| Crystal | Space group | Method | Result |
|---|---|---|---|
| Ti$_{11}$O$_{18}$ | P1 | r²SCAN+U | hole mass (at 10° from [011]) 7.5 m_e; hole mass (at 7° from [01−1]) 15 m_e; hole mass (at 9° from the normal to the bc plane) 41 m_e |
| 1T-manganese diselenide | - | r²SCAN+rVV10 | plasma frequency 2.79 eV; rms Fermi velocity 4.73 ×10⁵ m/s; resistivity times mean free path 31.3 ×10⁻¹⁶ Ω m²; lowest plasma frequency 2.75 eV; highest plasma frequency 2.88 eV; resistivity times mean free path along best axis 28.6 ×10⁻¹⁶ Ω m² |
| BaLaAuSe$_{3}$ | Cmcm | r²SCAN+rVV10 | bulk over shear modulus 2.22; longitudinal sound speed 3.33 km/s; transverse sound speed 1.77 km/s; mean sound speed 1.98 km/s; Debye temperature 193 K; minimum lattice thermal conductivity 0.41 W/(m K) |
| TlNiO3 | Pnma | r²SCAN+U | states at Fermi level with spin-orbit coupling 0.14 per eV per atom |
| C$_{4}$H$_{10}$Cl$_{4}$S$_{2}$Te | P2$_{1}$ | r²SCAN+rVV10 | electrons per atom (filled shells, S 3p) 4.0; electrons per atom (filled shells, Cl 3p) 5.5; band centre from the valence band top (filled shells, Cl 3p) -2.19 eV |
| Sr$_{3}$Zn$_{4}$Ge$_{4}$ | Immm | DFT-r2SCAN | mean interband ε2 from 800 to 2500 nm 12 |
| Fr2Na3H5 | C2/m | r²SCAN shifted to the HSE06 gap | refractive index at 589 nm (at 14° from c) 1.76; refractive index at 589 nm (along b) 1.77; refractive index at 589 nm (at 13° from a) 1.79 |
| MnCu3 | Pmmn | DFT-r2SCAN | magnetisation 0.97 T; spin polarisation at Fermi level -13 % |